First-principles data

- Ti-doped t-Hf$_{0.5}$Zr$_{0.5}$O$_{2}$ (P42/nmc, 9.38% Ti on cation sites), zero pressure, one Zr$_{15}$Hf$_{14}$Ti$_{3}$O$_{64}$ SQS: HSE06 on r2SCAN+rVV10 geometries (remark: not checked against measurements) highest filled level relative to the polar Pca21 phase's (aligned at the anions) -0.14 eV, lowest empty level relative to the polar Pca21 phase's (aligned at the anions) 0.22 eV
- reaction Ti(N(CH3)2)2Cl2(g) + 3 SiH2Cl2(g) → TiSi2(s) + 2 CH3NCH2(g) + SiCl2(g) + H2(g) + 6 HCl(g): RPBE//rev-vdW-DF2 (remark: this method missed its lab check, putting depositions too far uphill) electronic reaction energy 8.22 eV, reaction free energy with each gas at 1 bar (200 °C) 4.00 eV, reaction free energy with each gas at 1 bar (300 °C) 3.22 eV, reaction free energy with each gas at 1 bar (400 °C) 2.44 eV
- gaseous AlBr3(thf)⁻, doublet, in loosely held pieces, anion of: tribromo(tetrahydrofuran)aluminium: ωB97X-D3(BJ) Hirshfeld charge on the Al atom 0.09 e, least positive Hirshfeld charge on one Br atom -0.35 e, most positive Hirshfeld charge on one Br atom -0.30 e, Hirshfeld spin population on the Al atom 0.71, Hirshfeld spin population on each Br atom 0.09
- the aqueous cleavage of the Ge-Si bond of Ge(OSiH3)(SiH3)2-SiH3 (a cluster model of SiGe under its native oxide) by OH⁻, 3 further explicit waters, etchant at 1 mol/L, associative path: r2SCAN-D4/SMD//B3LYP-D4 (remark: this method missed its lab check; no saddle was found, so a constrained structure stands in for it) Gibbs energy of the second transition state relative to the separated reactants (Ge-Si breaks, 25 °C) 107.6 kJ/mol
- interstitial H2O (molecular or as 2 OH) in a-In-Ga-Zn-O with In:Ga:Zn = 1:1:4, Fermi level at the conduction band minimum, against water vapour: HSE06 (remark: a learned potential made the glass; not checked against measurements, and a related check on crystals missed; without dispersion) standard deviation over sites beside voids of the formation energy (charge 0, as two hydroxyls) 0.20 eV, standard deviation over sites beside voids of the formation energy (charge 0, as a whole molecule) 0.62 eV
- α-quartz SiO2(10-10) with 7.6 vicinal silanols per nm², etch step (*O)3Si(OH) + HF(g) + HF(g) → (*O)3SiF + HF(g) + H2O(g) (HF replacing OH, with a second HF as the proton's relay), simulation cell of 1.31 nm²: transition-state theory on HSE06-D3(BJ)//r2SCAN+rVV10 with a CCSD(T) cluster correction (remark: r2SCAN+rVV10 missed its lab check on barriers; the products lie above the transition state) log10 of the rate constant of crossing the barrier in s⁻¹ (from the adsorbed state, 25 °C) -6.9, log10 of the rate constant of crossing the barrier in s⁻¹ (from the adsorbed state, 250 °C) 1.2, log10 of the rate constant of crossing the barrier in s⁻¹ (from the adsorbed state, 600 °C) 5.5
- clean Cu(111) surface, surface Cu atom (bonded to 9 Cu, and to Br and Ge of the adsorbate; level with the adsorbate-free surface's top heavy atom; one of 2 alike) beside reacted GeBr4 (split into Br2Ge (on Cu) and 2 × Br (on Cu)), adsorbed at a surface density of 1.14 × 10¹⁴ per cm²: r2SCAN ΔSCF on r2SCAN+rVV10 geometries (remark: its lab check passed, but had no case like this; other products may be lower) core-level Cu 2p3/2 binding energy (from the Fermi level, calibrated to one measured line) 932.83 eV, core-level Cu 2p3/2 binding-energy shift (relative to the substrate's own line) 0.03 eV, initial-state part of the Cu 2p3/2 shift (relative to the substrate's own line) -0.11 eV, final-state (screening) part of the Cu 2p3/2 shift (relative to the substrate's own line) 0.14 eV
- exchange reaction NbBr$_{5}$(g) + AlH(CH$_{3}$)$_{2}$(g) → NbHBr$_{4}$(g) + Al(CH$_{3}$)$_{2}$Br(g): collision theory for hard spheres 5 Å across (remark: not checked against measurements; no saddle was found, and the real rate may be far lower) log10 of an upper bound on the rate constant in cm³ molecule⁻¹ s⁻¹ (100 °C, high-pressure limit) -9.5, log10 of an upper bound on the rate constant in cm³ molecule⁻¹ s⁻¹ (200 °C, high-pressure limit) -9.5, log10 of an upper bound on the rate constant in cm³ molecule⁻¹ s⁻¹ (300 °C, high-pressure limit) -9.4, log10 of an upper bound on the rate constant in cm³ molecule⁻¹ s⁻¹ (400 °C, high-pressure limit) -9.4
- dissociative ionization of gas-phase WCl(OH) by electron impact to give W(OH)⁺ + Cl + 2e⁻: B2GP-PLYP-D3(BJ)//ωB97X-D3(BJ) (remark: not checked against measurements; a ground state's spin is unsure) thermochemical threshold energy at 0 K 12.30 eV
- bare a-InGaZnO$_{4}$ surface, surface Ga atom (bonded to 3 O, and to F of the adsorbate; 1.2 Å below the adsorbate-free surface's top heavy atom) beside intact adsorbed WF6, adsorbed at a surface density of 0.86 × 10¹⁴ per cm²: HSE06 ΔSCF on r2SCAN+rVV10 geometries (remark: its lab check passed, but had no case like this; one small patch, and a learned potential made the glass; partly dissociated, with a bond stretched by over 18%; a bond of the surface opens) core-level Ga 2p3/2 binding-energy shift (relative to the substrate's own line) 1.15 eV
- reaction Mo((CH3)3CN)2(HN(CH3)2)(N(CH3)2)(NH)* → Mo((CH3)3CN)2(N(CH3)2)(NH)* + HN(CH3)2* on Mo/N-terminated β-Mo2N(001): optB88-vdW//rev-vdW-DF2 (remark: the same calculation in rev-vdW-DF2 missed its lab check) activation barrier from the adsorbed reactant 0.07 eV
- C16 CuAl$_{2}$, Pd-on-Al substitution: PBEsol (remark: not checked against measurements) relaxation volume -3.3 Å³, slope of the formation energy with tensile biaxial strain in the (001) plane -33 meV/%, slope of the formation energy with tensile strain under uniaxial stress along [100] -11 meV/%
- NH$_{2}$⁺ + MoF$_{5}$ + 2e⁻ fragmentation channel of gas-phase MoF$_{5}$(NH$_{2}$) under electron impact: PBE0-D3(BJ)//ωB97X-D3(BJ) (remark: not checked against measurements) thermochemical threshold energy at 0 K 13.21 eV
- the aqueous cleavage of the Sc-N bond of Sc(OH)2(H2O)-NHSc(OH)2(H2O) (a cluster model of ScN) by HF with H3O⁺, 3 further explicit waters, etchant at 1 mol/L, its parts already together, a path on which the metal first binds the new group: ωB97M-V/SMD//B3LYP-D4 (remark: this method missed its lab check; rough, as its top isn't a saddle; the metal has fewer neighbors than in many solids, so may react far more easily than its film; the metal may hold too few waters; ωB97M-V's barriers on metals are below measured ones; forms with a further bridge, which can be much lower, were left out) gas-phase electronic part of the Gibbs energy barrier at 25 °C 93.9 kJ/mol, continuum solvation part of the Gibbs energy barrier at 25 °C -26.4 kJ/mol, zero-point part of the Gibbs energy barrier at 25 °C -0.7 kJ/mol, thermal enthalpy part of the Gibbs energy barrier at 25 °C -1.6 kJ/mol, entropic (-TΔS) part of the Gibbs energy barrier at 25 °C 3.1 kJ/mol
- HfO$_{2}$ (polar orthorhombic Pca2₁) doped with Ca on 6.25% of the cation sublattice and charge-balanced by vacancies on 3.12% of O sites, stress-free, one Hf$_{30}$Ca$_{2}$O$_{62}$ SQS, monodomain, 1 = long axis, 3 = polarization direction with fluorite as the nonpolar reference: PBEsol (remark: not checked against measurements) elastic constant C11 355 GPa, elastic constant C22 363 GPa, elastic constant C33 368 GPa, elastic constant C23 125 GPa, elastic constant C13 116 GPa, elastic constant C12 143 GPa
- non-crystalline In–Ga–Zn oxide with [In]:[Ga]:[Zn] = 5:1:6, O atom (of a hydroxyl; neighbours Zn at 2.03 Å (which has 4 O), In at 2.16 Å (5 O); H at 1.018 Å; 1.02 Å from the defect) at interstitial H (charge -1; as a hydroxyl; nearest metals Zn at 2.3 Å, In at 2.6 Å, In at 2.8 Å, Zn at 2.9 Å and In at 2.9 Å): r²SCAN (remark: not checked against measurements; a learned potential made the glass; it may ionize in a larger cell; metals trap two of the electrons, and in HSE06 such forms are almost never as stable as charge +1; without the cell's charged background, about 0.2 eV higher per unit of positive charge; with the core hole its sign may differ) initial-state O 1s binding-energy shift (relative to its element's mean in the defect-free film) 0.32 eV, initial-state O 1s binding-energy shift (relative to the same atom without the defect) 0.49 eV